Nb1 Si2, (0001)-oriented slab, thickness ≈ 9 Å, Mo substituted for the outermost Nb by r2SCAN -> density of states within about 0.2 eV of the Fermi level 0.566 states/eV per atom
Al2 N4 Sc1 Y1 (space group No. 166) by PBEsol -> lowest optical phonon at the zone centre (negative if imaginary) 110.2 cm⁻¹
ferroelectric LiNbO3 (space group R3c), (11-20) surface, 7.8 Å film by HSE06@PBE -> ionization potential 8.3 eV
In3Sb3Se4S2Te3, sheet by LDA (remark: doubtful) -> electron affinity 5.3 eV
CuPt-ordered In2AsSb(11-20) slab, film 8.9 angstroms in thickness by r2SCAN+D3(BJ) -> ionization potential 5.0 eV
As1 Ga5 P4 (space group No. 8), Mg_Ga (site 2 of 5), 1 out of 15 by PBE (remark: doubtful: it includes the strain energy of another functional's geometry) -> substitution energy 0.5 eV
Li1 Mg1 N1(101) slab (space group No. 131), film 11.5 angstroms in thickness by HSE06@PBE -> electron affinity 1.8 eV
Mg2 Zn1, (001)-oriented slab, thickness ≈ 14 Å, In substituted for the outermost Mg by LDA (remark: doubtful) -> density of states within about 0.2 eV of the Fermi level 0.386 states/eV per atom
Cd1 Se4 Zn3 (space group No. 215) by PBE -> lattice constant a 5.853 Å, density 5.171 g/cm³, mean distance to the nearest neighbour 2.518 Å, mean distance from Zn to its 4 nearest neighbours 2.499 Å
Ge1 N2 Zn1(11-20) slab (space group No. 156), film 9.6 angstroms in thickness by PBEsol (remark: doubtful: it includes the strain energy of another functional's geometry) -> surface energy 1.2 J/m2
Pb1 S2 Sn1(110) slab (space group No. 123), film 11.8 angstroms in thickness by PBEsol -> surface energy 0.2 J/m2
In6P4SbAs (space group Pm) by PBEsol -> mean distance from As to its 4 nearest neighbours 2.639 Å, mean distance from Sb to its 4 nearest neighbours 2.754 Å
Cd3 Mg1 S4 (space group No. 38), Mg_i^×, 32 atoms/cell by HSE06@PBE -> calculated widest gap near the Fermi level 1.580 eV, calculated gap between filled and empty levels 0.661 eV
Mo6SnS8 Chevrel phase, H_i^×, 30 atoms/cell by GFN1-xTB (tight binding) -> density of states within about 0.4 eV of the Fermi level 0.462 states/eV per atom
As1 In6 Sb5 (space group No. 156), Sn_Sb (site 4 of 5), doped with 6.67% tin by r2SCAN -> lattice constant a 4.592 Å, lattice constant c 22.41 Å, mean distance from the doped site to its 4 nearest neighbours 2.786 Å, change in volume per atom -0.075 %
C1 Mo1 Si1 W1 (space group No. 156), V_Si^×, 36 atoms/cell by r2SCAN -> density of states within about 0.4 eV of the Fermi level 0.465 states/eV per atom